Simulation summary

PET-MAD-S 1.6 (machine-learned potential) gives AgAu₆Cd in Cmmm, no. 65 a lowest optical phonon at the zone centre (negative if imaginary) of 54.71 cm⁻¹. PBEsol predicts that Au₂Cu₃ in I4/mmm, no. 139 (external pressure of 3 GPa) has a lowest optical phonon at the zone centre (negative if imaginary) of 86.66 cm⁻¹. rVV10 predicts that Na2MoBr6 in R-3 (-4.5% uniaxial strain along [11-20]) has a lowest optical phonon at the zone centre (negative if imaginary) of 31.56 cm⁻¹. PBEsol predicts that Sr2ZnPbS4 in P2/m has a lowest optical phonon at the zone centre (negative if imaginary) of -98.40 cm⁻¹, a mean electronic relative permittivity of 7.288 and a long-wavelength refractive index (mean over directions) of 2.700. optPBE-vdW gives Se₂Te in C2, no. 5 (remark: doubtful: it relaxed to a cell whose proportions differ from the given one's by over 8%) a lowest optical phonon at the zone centre (negative if imaginary) of 98.87 cm⁻¹. rVV10 predicts that GeSSc₂Te₃ in R3m, no. 160 has a lowest optical phonon at the zone centre (negative if imaginary) of 33.03 cm⁻¹. r2SCAN predicts that Ag₃AuCa in I4mm, no. 107 has a lowest optical phonon at the zone centre (negative if imaginary) of 69.42 cm⁻¹. HSE12s gives As₂Ga₄NP in P4̄2m, no. 111 a lowest optical phonon at the zone centre (negative if imaginary) of 99.50 cm⁻¹. rVV10 gives Cl₂NbSe₂ in C2/m, no. 12 a lowest optical phonon at the zone centre (negative if imaginary) of 70.08 cm⁻¹. HSE06 predicts that CoTa₂ in I4/mcm, no. 140 has a lowest optical phonon at the zone centre (negative if imaginary) of 71.60 cm⁻¹. MACE-MPA-0 (machine-learned potential) predicts that L1₂-ordered AgPd₃ (-1.5% equibiaxial strain in (001)) has a lowest optical phonon at the zone centre (negative if imaginary) of 119.6 cm⁻¹. HSE06 predicts that Cu₂Pt in Fm3̄m, no. 225 has a lowest optical phonon at the zone centre (negative if imaginary) of 168.2 cm⁻¹.